Calculated properties

We ran rev-vdW-DF2 on a bilayer of α-In2Se3 (fourfold side down) in AbBcA AcCbA stacking (stacking listed bottom to top, anions in uppercase) (remark: not checked against measurements; rough, as the gap is nearly or fully closed; a layer's own planes slip at some shifts, so it may keep its form only by symmetry) and found that its out-of-plane potential difference (top minus bottom, in vacuum) is -1843.7 mV. We ran optB86b-vdW on an antiparallel bilayer of SnSe2 on HfSe2 in AbC CbA stacking (sites labeled bottom to top, uppercase for anions and lowercase for cations, strained to the same lattice parameter) (remark: not checked against measurements) and found that its out-of-plane potential difference (top minus bottom, in vacuum) is 34.1 mV. We ran optB86b-vdW on an antiparallel bilayer of SnS2 on ZrS2 midway between AbC AcB and AbC BaC stacking (sites labeled bottom to top, uppercase for anions and lowercase for cations, strained to the same lattice parameter) (remark: not checked against measurements) and found that its out-of-plane potential difference (top minus bottom, in vacuum) is 17.2 mV. When a bilayer of MoSSe (S-Mo-Se from the bottom) in AbA CbC stacking (stacking listed bottom to top, anions in uppercase) is calculated with HSE06-D3(BJ) on r2SCAN+rVV10 geometries (remark: not checked against measurements), the out-of-plane potential difference (top minus bottom, in vacuum) is 1485.3 mV. We ran optB86b-vdW on a bilayer of WSSe (Se-W-S from the bottom) on MoSSe (S-Mo-Se from the bottom) in AbA BcB stacking (sites labeled bottom to top, uppercase for anions and lowercase for cations, strained to the same lattice parameter) (remark: not checked against measurements) and found that its out-of-plane potential difference (top minus bottom, in vacuum) is 20.9 mV, its interlayer C-mode frequency (rigid-layer approximation) is 16.6 cm^-1 and its LB mode frequency (rigid-layer approximation) is 28.9 cm^-1. When a WSSe/MoSe2 heterobilayer with AbA BaB stacking (WSSe on top, S-W-Se from bottom to top) (sites labeled bottom to top, uppercase for anions and lowercase for cations, strained to the same lattice parameter) is calculated with rev-vdW-DF2 in Quantum ESPRESSO on VASP's geometries (remark: not checked against measurements; a Janus layer's step is sensitive to this code's pseudopotentials), the out-of-plane potential difference (top minus bottom, in vacuum) is 595.5 mV. When a parallel bilayer of SnS2 on GaSe midway between AbbA BcA and AbbA CaB stacking (sites lettered from the bottom, anions in capitals, strained to a common lattice) is calculated with optB86b-vdW (remark: not checked against measurements), the out-of-plane potential difference (top minus bottom, in vacuum) is -100.6 mV. When a Janus H-MoSTe monolayer (S-Mo-Te, Te facing up) on a single MoSe2 layer in AbA CaC registry (sites labeled bottom to top, uppercase for anions and lowercase for cations, strained to the same lattice parameter) is calculated with rev-vdW-DF2 (remark: not checked against measurements), the out-of-plane potential difference (top minus bottom, in vacuum) is 1434.5 mV, the interlayer C-mode frequency (rigid-layer approximation) is 17.1 cm^-1 and the LB mode frequency (rigid-layer approximation) is 30.7 cm^-1. We ran optB86b-vdW on a parallel bilayer of ZrS2 on H-MoTe2 in AbA CaB stacking (sites lettered from the bottom, anions in capitals, strained to a common lattice) (remark: not checked against measurements; rough, as the gap is nearly or fully closed) and found that its out-of-plane potential difference (top minus bottom, in vacuum) is -430.1 mV, its interlayer C-mode frequency (rigid-layer approximation) is 10.8 cm^-1 and its LB mode frequency (rigid-layer approximation) is 32.1 cm^-1. We ran rev-vdW-DF2 on parallel-stacked bilayer WSe2 in AbA BcB registry (at 0.5 GPa vertical pressure, sites listed from the bottom up, capitals for anions) (remark: not checked against measurements) and found that its out-of-plane potential difference (top minus bottom, in vacuum) is -60.5 mV, its interlayer C-mode frequency (rigid-layer approximation) is 16.3 cm^-1, its LB mode frequency (rigid-layer approximation) is 28.0 cm^-1, its valence-band splitting Δv(K) between the two highest bands is 70 meV and its mean on-site electrostatic potential of the top layer with respect to that of the bottom layer is -58.2 mV. When a bilayer of MoSSe (Se-Mo-S from the bottom) on MoSe2 in AbA AcA stacking (sites labeled bottom to top, uppercase for anions and lowercase for cations, strained to the same lattice parameter) is calculated with rev-vdW-DF2 (remark: not checked against measurements), the out-of-plane potential difference (top minus bottom, in vacuum) is -735.1 mV. When a parallel bilayer of H-MoTe2 in AbA BcB stacking (at +4% biaxial strain, sites lettered from the bottom, anions in capitals) is calculated with HSE06-D3(BJ) on r2SCAN+rVV10 geometries (remark: not checked against measurements), the out-of-plane potential difference (top minus bottom, in vacuum) is -70.3 mV. We ran rev-vdW-DF2 on a bilayer of H-MoSTe (S-Mo-Te from the bottom) on WSe2 in AbA BaB stacking (sites lettered from the bottom, anions in capitals, strained to a common lattice) (remark: not checked against measurements) and found that its out-of-plane potential difference (top minus bottom, in vacuum) is 1342.3 mV, its interlayer C-mode frequency (rigid-layer approximation) is 15.8 cm^-1 and its LB mode frequency (rigid-layer approximation) is 29.8 cm^-1. We ran optB86b-vdW on a vdW bilayer of InSe with zero twist angle and AbbA BccB stacking (ε_biaxial = +2%, registry given bottom first, anions in caps) (remark: not checked against measurements) and found that its out-of-plane potential difference (top minus bottom, in vacuum) is 2.4 mV, its interlayer C-mode frequency (rigid-layer approximation) is 13.7 cm^-1, its LB mode frequency (rigid-layer approximation) is 23.5 cm^-1 and its mean on-site electrostatic potential of the top layer with respect to that of the bottom layer is 1.1 mV. When bilayer HfSe2 (antiparallel, AbC AcB stacking) (ε_biaxial = +2%, registry given bottom first, anions in caps) is calculated with HSE06-D3(BJ) on r2SCAN+rVV10 geometries (remark: not checked against measurements), the out-of-plane potential difference (top minus bottom, in vacuum) is 38.8 mV. When a 5-layer stack of WS2 in AbA BcB CbC BaB AbA stacking (stacking listed bottom to top, anions in uppercase) is calculated with HSE06-D3(BJ) on r2SCAN+rVV10 geometries (remark: not checked against measurements), the out-of-plane potential difference (top minus bottom, in vacuum) is -98.5 mV and the out-of-plane 2D polarization (positive upward) is -0.872 pC/m. When an antiparallel bilayer of CdI2-type ZnCl2 on H-MoTe2 midway between AbA BaC and AbA CbA stacking (sites labeled bottom to top, uppercase for anions and lowercase for cations, strained to the same lattice parameter) is calculated with optB86b-vdW (remark: not checked against measurements), the out-of-plane potential difference (top minus bottom, in vacuum) is 121.6 mV. We ran HSE06-D3(BJ) on r2SCAN+rVV10 geometries on a bilayer of α-In2Se3-type In2S3 (fourfold side down) in AbBcA CaAbC stacking (stacking listed bottom to top, anions in uppercase) (remark: not checked against measurements; a layer's own planes slip at some shifts, so it may keep its form only by symmetry) and found that its out-of-plane potential difference (top minus bottom, in vacuum) is -3381.5 mV. We ran optB86b-vdW on a parallel bilayer of HfS2 on GaS in AbbA BcA stacking (sites lettered from the bottom, anions in capitals, strained to a common lattice) (remark: not checked against measurements) and found that its out-of-plane potential difference (top minus bottom, in vacuum) is -33.0 mV, its interlayer C-mode frequency (rigid-layer approximation) is 15.9 cm^-1 and its LB mode frequency (rigid-layer approximation) is 31.8 cm^-1. We ran HSE06-D3(BJ) on r2SCAN+rVV10 geometries on a parallel bilayer of boron phosphide on WS2 in AbA Bc stacking (sites lettered from the bottom, anions in capitals, strained to a common lattice) (remark: not checked against measurements) and found that its out-of-plane potential difference (top minus bottom, in vacuum) is 132.6 mV. We ran HSE06-D3(BJ) on r2SCAN+rVV10 geometries on a 5-layer stack of MoS2 in AbA BcB CbC BcB CbC stacking (stacking listed bottom to top, anions in uppercase) (remark: not checked against measurements) and found that its out-of-plane potential difference (top minus bottom, in vacuum) is -51.3 mV and its out-of-plane 2D polarization (positive upward) is -0.454 pC/m. We ran HSE06-D3(BJ) on r2SCAN+rVV10 geometries on a parallel bilayer of SnS2 on GaS in AbbA CaB stacking (sites lettered from the bottom, anions in capitals, strained to a common lattice) (remark: not checked against measurements) and found that its out-of-plane potential difference (top minus bottom, in vacuum) is 7.4 mV. We ran optB86b-vdW on bilayer PtSe2 (antiparallel, AbC AcB stacking) (at 2 GPa vertical pressure, sites listed from the bottom up, capitals for anions) (remark: not checked against measurements) and found that its out-of-plane potential difference (top minus bottom, in vacuum) is 107.3 mV, its interlayer C-mode frequency (rigid-layer approximation) is 23.0 cm^-1, its LB mode frequency (rigid-layer approximation) is 37.9 cm^-1 and its mean on-site electrostatic potential of the top layer with respect to that of the bottom layer is 91.7 mV. We ran rev-vdW-DF2 on a parallel bilayer of WS2 on MoS2 midway between AbA BcB and AbA CaC stacking (sites labeled bottom to top, uppercase for anions and lowercase for cations, strained to the same lattice parameter) (remark: not checked against measurements) and found that its out-of-plane potential difference (top minus bottom, in vacuum) is 31.6 mV.